DFT results

At the SevenNet-0 (machine-learned potential) level, Al2CuPt in Cm shows a shear modulus (Hill average) of 27.72 GPa, a Young's modulus (Hill average) of 77.89 GPa, a Poisson's ratio (Hill average) of 0.405, a longitudinal speed of sound in a polycrystal of 4.375 km/s, a transverse speed of sound in a polycrystal of 1.749 km/s and an elastic Debye temperature of 242.9 K.
At the DFT (PBEsol) level, ordered Na0.5Li0.5CaAs0.5P0.5 in Pmm2 (1/1 superlattice) shows a shear modulus (Hill average) of 19.76 GPa, a Young's modulus (Hill average) of 50.78 GPa, a highest zone-centre vibration of the computed cell of 311.9 cm⁻¹, a Poisson's ratio (Hill average) of 0.285, a longitudinal speed of sound in a polycrystal of 5.197 km/s and a transverse speed of sound in a polycrystal of 2.850 km/s.
According to vdW-DF2, PN2F5 in P1 has a shear modulus (Hill average) of 5.80 GPa, a Young's modulus (Hill average) of 15.53 GPa and a Poisson's ratio (Hill average) of 0.338.
At the PET-OMat-S (machine-learned potential) level, Ru3Zr2Si in R-3m shows a shear modulus (Hill average) of 45.92 GPa, a Young's modulus (Hill average) of 127.2 GPa, an elastic constant C11 of 253.1 GPa, an elastic constant C12 of 134.4 GPa, an elastic constant C13 of 151.0 GPa and an elastic constant C33 of 286.0 GPa.